compound  space group  system  measured  theory  remark  result
BeHgMg2Te4  No. 160  -  -  DFT (PBEsol)  -  direction-averaged hole mass mh (harmonic mean) 0.220 mₑ; Voigt–Reuss–Hill shear modulus 13.93 GPa; VRH-averaged elastic modulus E 37.54 GPa; elastic stiffness constant C11 59.41 GPa; elastic stiffness constant C12 28.24 GPa
Cd3Zn3S2Te4  Cm  +1.5% biaxial strain in the (001) plane  -  r²SCAN+D3(BJ)-ATM  -  mean atomic volume 28.6 Å³/atom
CrV7  No. 115  -  -  HSE06 hybrid DFT  -  N(E) within ~0.4 eV of EF 0.665 states/eV per atom; highest Γ-point phonon frequency of the simulation cell 344.8 cm-1; ΔE_mix vs. Pm-3n Cr and Pm-3n V -15.54 meV per atom
MnGeN2  P63/mmc  -  -  r2SCAN meta-GGA  -  N(E) within ~0.2 eV of EF 0.268 states/eV per atom; near-EF spin polarization 4.74 %; Voigt–Reuss–Hill shear modulus 121.8 GPa; VRH-averaged elastic modulus E 301.8 GPa; elastic stiffness constant C11 293.0 GPa; elastic stiffness constant C12 96.92 GPa
CsKS  No. 216  -  -  DFT (PBEsol)  -  lowest zone-center optical phonon frequency (negative if imaginary) 89.89 cm-1; average electronic part of the relative permittivity 3.420; zero-frequency electronic refractive index (directional average) 1.849; linear birefringence (e-ray index minus o-ray index) 0.000
rhombohedral AlLaO3  -  -  formation enthalpy -1801.6 kJ/mol (perovskite, 298 K)  MACE-MPA-0 (machine-learned potential)  -  enthalpy of formation -3.47 eV/atom
YCu2GeSi  I4mm  -  -  AM05  -  lowest zone-center optical phonon frequency (negative if imaginary) 91.37 cm-1
GeHfMo  No. 62  -  -  DFT (PBEsol)  -  N(E) within ~0.4 eV of EF 0.461 states/eV per atom
CuHfRh2  No. 123  -  -  r2SCAN meta-GGA  -  a-axis lattice constant 4.012 Å; length of lattice vector c 3.623 Å; ρ 12.75 g/cm³; mean distance to the closest neighbouring atom 2.703 Å
GaAl5N6  P31m  -  -  DFT (PBEsol)  -  enthalpy of formation -1.37 eV/atom
AlCuTa  No. 74  -  -  HSE06 hybrid DFT  -  N(E) within ~0.2 eV of EF 0.399 states/eV per atom
Cd2SSe  No. 141  pressurized to 2 GPa  -  PBEsol+D3(BJ)  -  N(E) within ~0.2 eV of EF 0.242 states/eV per atom
monoclinic CNRb  No. 9  -  -  DFT (PBEsol)  -  incompressibility 10 GPa
CPbSi4  No. 44  -3.6% [010] uniaxial strain, lateral dimensions fixed  -  HSE06 hybrid DFT  doubtful  total energy per atom referenced to zero strain 13.74 meV per atom
Ga2Al2P3As  P3m1  -  -  r2SCAN meta-GGA  -  lowest zone-center optical phonon frequency (negative if imaginary) 59.59 cm-1; average electronic part of the relative permittivity 8.639; zero-frequency electronic refractive index (directional average) 2.939
AlCo3In2Ir3Sc3  No. 44  -  -  DFT (PBEsol)  -  mean atomic volume 14.9 Å³/atom
NaTaOCl4  C2  -0.8% biaxial strain in the (100) plane  -  r²SCAN+D3(BJ)  -  lowest zone-center optical phonon frequency (negative if imaginary) 37.35 cm-1
AlGaP2  No. 122  biaxially strained by +1.5% in the (001) plane  -  r2SCAN meta-GGA  -  mean atomic volume 20.7 Å³/atom
Ca2MgB2O6  C2/m  -  -  HSE06 hybrid DFT  -  calculated direct band gap 6.341 eV
RhTi2  No. 139  biaxially strained by +1% in the (100) plane  -  DFT (PBEsol)  without LO-TO splitting  highest-frequency Γ mode without LO–TO splitting 339 cm-1
AuPt4  No. 87  -  -  LDA (VWN)  -  calculated band-gap energy 0.00 eV
LaTiCu2Ga  I-4m2  -  -  DFT-LDA  -  N(E) within ~0.2 eV of EF 0.873 states/eV per atom
HLiS  No. 40  -  -  r²SCAN+D4  without LO-TO splitting  highest-frequency Γ mode without LO–TO splitting 2658 cm-1
Ba4O3  No. 215  biaxially strained by +3.6% in the (111) plane  -  MACE-MPA-0 (machine-learned potential)  without LO-TO splitting  highest-frequency Γ mode without LO–TO splitting 287 cm-1